First-principles data

compound; symmetry; theory; lowest q = 0 optical phonon frequency ν_opt (minus sign if imaginary) [cm⁻¹]
Ti2MoCN2; P3m1, trigonal; PBEsol; 142.5